an O vacancy with added NH near the interface of amorphous Al2O3 on amorphous InGaZnO4, 6.4 Å into the amorphous InGaZnO4 from interface 1; r²SCAN (remark: one site in one model; the glass itself may hold the carrier; the passivant doesn't stay bonded at the defect; includes a wider rearrangement of the stack; an unsure charge correction; its depth differs with its charge; the same calculation in HSE06 missed its lab check); +4/0 trap level above the valence band edge of amorphous InGaZnO4 1.14 eV
amorphous indium zinc oxide with an atomic In:Zn ratio of 1:5, Zn atom (bonded to 4 O; 2.41 Å from the defect) at an O vacancy (charge +2; the missing O was bonded to 4 Zn; nearest metals Zn at 2.1 Å, Zn at 2.4 Å, Zn at 2.5 Å, Zn at 3.1 Å and Zn at 3.2 Å); r²SCAN (remark: not checked against measurements; a learned potential made the glass; includes a lasting rearrangement of the glass; without the cell's charged background, about 0.2 eV higher per unit of positive charge; with the core hole its sign may differ); initial-state Zn 1s core-level shift (CLS) from the mean Zn binding energy in the defect-free film 0.24 eV; change in the atom's initial-state Zn 1s binding energy on introducing the defect 0.49 eV